Calculated properties

- ordered Hf0.5Zr0.5O2 in Pc, tungsten at the hafnium position next to hydrogen at an interstitial site, polar orthorhombic phase, Hf and Zr in alternate (001) planes, charge -2, spin 1/2, about C1 symmetry, nucleus: W with 1 H at 1.71 Å, 6 O at 2.06 to 2.29 Å and 1 Zr at 2.91 Å, part of the defect and with the most spin: PBEsol on HSE06 geometries net spin on the atom (in its Voronoi cell) 0.694 electrons
- monoclinic HfO2 in P2_1/c, tantalum at the hafnium position next to zirconium at the hafnium position, charge -1, spin 1, about C1 symmetry, nucleus: Zr with 7 O at 2.06 to 2.29 Å, part of the defect, 3.33 Å from the atom with the most spin: PBEsol on HSE06 geometries net spin on the atom (in its Voronoi cell) 0.097 electrons
- zinc-blende SiGe in F-43m, P on Ge's site next to P on Si's site, an ordered alloy, charge +1, spin 1/2, about C3v symmetry, nucleus: Ge with 4 Si at 2.40 Å, 6.19 Å from the atom with the most spin, mean of 3 alike: PBEsol on HSE06 geometries net spin on the atom (in its Voronoi cell) 0.018 electrons
- 4H-SiC in P63mc, Os on Si's site, 4H polytype, charge -1, spin 1/2, on the hexagonal site of Si, about Cs symmetry, nucleus: Si with 4 C at 1.88 to 1.90 Å, 3.09 Å from the atom with the most spin, mean of 2 alike: DD-PBE0 on HSE06 geometries net spin on the atom (in its Voronoi cell) 0.012 electrons
- BN in F-43m, C on B's site next to a vacancy of B, charge +1, spin 3/2, about Cs symmetry, nucleus: B with 4 N at 1.53 to 1.57 Å, 3.08 Å from the atom with the most spin, mean of 2 alike: hybrid DFT (HSE06) net spin on the atom (in its Voronoi cell) -0.006 electrons, net s spin on the atom (in its PAW sphere) -0.004 electrons, net p spin on the atom (in its PAW sphere) -0.011 electrons
- Si, selenium substitutional next to chlorine at an interstitial site, charge 0, spin 1/2, about Cs symmetry, nucleus: Se with 3 Si at 2.41 to 2.47 Å and 1 Cl at 2.69 Å, part of the defect, 2.46 Å from the atom with the most spin: r2SCAN on HSE06 geometries (remark: probably depends on the cell's size; sensitive to the k-mesh) net spin on the atom (in its Voronoi cell) 0.034 electrons
- zinc-blende GaP in F-43m, N on P's site next to a vacancy of Ga, charge -2, spin 1/2, about C1 symmetry, nucleus: Ga with 4 P at 2.37 to 2.41 Å, 5.58 Å from the atom with the most spin: DD-PBE0 on HSE06 geometries net spin on the atom (in its Voronoi cell) 0.028 electrons
- InP, oxygen at the phosphorus position next to oxygen at the phosphorus position, charge +1, spin 1/2, about Cs symmetry, nucleus: P with 4 In at 2.56 to 2.63 Å, 4.46 Å from the atom with the most spin, mean of 2 alike: r2SCAN on HSE06 geometries (remark: this charge is never the stable one) net spin on the atom (in its Voronoi cell) 0.019 electrons
- monoclinic ZrO2 in P2_1/c, lanthanum at the zirconium position next to tantalum at the zirconium position, charge +1, spin 1/2, about C1 symmetry, nucleus: Ta with 7 O at 1.90 to 2.33 Å, part of the defect, 2.12 Å from the atom with the most spin: DD-PBE0 on HSE06 geometries (remark: a lower, rearranged state exists) net spin on the atom (in its Voronoi cell) -0.020 electrons
- AlN, hafnium at the aluminum position next to scandium at the aluminum position, charge -1, spin 1, about Cs symmetry, nucleus: Hf with 5 N at 2.05 to 2.79 Å, part of the defect and with the most spin: PBEsol on HSE06 geometries net spin on the atom (in its Voronoi cell) 0.607 electrons
- alpha-quartz SiO2, carbon at the silicon position next to sodium at an interstitial site, charge 0, spin 1/2, about C1 symmetry, nucleus: Si with 4 O at 1.60 to 1.65 Å, 2.65 Å from the atom with the most spin: PBEsol on HSE06 geometries net spin on the atom (in its Voronoi cell) 0.005 electrons
- rutile SnO2 in P42/mnm, Ag on Sn's site, charge -1, spin 1, about D2h symmetry, nucleus: Sn with 6 O at 2.02 to 2.08 Å, 3.71 Å from the atom with the most spin, mean of 4 alike: PBEsol on HSE06 geometries net spin on the atom (in its Voronoi cell) 0.002 electrons